crystal; symmetry; case; functional; result
Sr2ZrSnO6; P4mm; -; PBE; "calculated density 5.627 g/cm3; mean NN distance 2.221 Å; lattice constant a 4.151 Å; lattice parameter c 8.239 Å; average Sn-site bond length (6 nearest neighbors) 2.063 Å"
MnFeNi2; Pmmm; under biaxial strain of +2% in the (100) plane; r2SCAN; net magnetic moment μ 2.07 μB per atom